First-principles data

Within PBE+D3, ordered GaSe0.5S0.5 (space group P-6m2, no. 187) is found to have an atomic volume of 24 Å³ per atom.